Computed values

HSE06 hybrid DFT gives CaMgLaAg (P4mm) an elastic constant C33 of 50.52 GPa, an elastic constant C44 of 22.06 GPa, a Poisson's ratio (Hill average) of 0.277, a longitudinal speed of sound in a polycrystal of 3.598 km/s, a transverse speed of sound in a polycrystal of 1.998 km/s and an elastic Debye temperature of 214.7 K. DFT (PBEsol) gives Pt2CdAl (P4/mmm) an elastic constant C33 of 227.1 GPa, an elastic constant C44 of 60.10 GPa, a Drude plasma energy (mean over directions) of 6.666 eV, a Drude plasma energy (in the basal plane) of 6.004 eV, a Drude plasma energy (along c) of 7.822 eV and a resistivity times mean free path, ρλ (mean over directions) of 12.61 10⁻¹⁶ Ω m². DFT (PBEsol) predicts that NbNi6Cd (P4/mmm) has an elastic constant C33 of 269.1 GPa, an elastic constant C44 of 116.3 GPa, a Poisson's ratio (Hill average) of 0.311, a longitudinal speed of sound in a polycrystal of 5.745 km/s, a transverse speed of sound in a polycrystal of 3.006 km/s and an elastic Debye temperature of 436.3 K. HSE06 hybrid DFT gives MgNiP (P4/nmm) an elastic constant C33 of 212.1 GPa, an elastic constant C44 of 62.03 GPa, a Poisson's ratio (Hill average) of 0.284, a longitudinal speed of sound in a polycrystal of 6.567 km/s, a transverse speed of sound in a polycrystal of 3.610 km/s and an elastic Debye temperature of 497.4 K.